{"formula": "diamond cubic Si", "sg": "Fd-3m", "case": "Ta on Si's site, charge 0, spin 1/2, about D2d symmetry, nucleus: Si with 4 Si at 2.36 Å, 8.04 Å from the atom with the most spin, mean of 8 alike", "xc": "DD-PBE0 on HSE06 geometries", "remark": "the isotropic part lacks core polarization", "isotropic ²⁹Si hyperfine coupling a [MHz]": -1.71, "axial ²⁹Si hyperfine coupling b (A∥ = a + 2b) [MHz]": -0.08}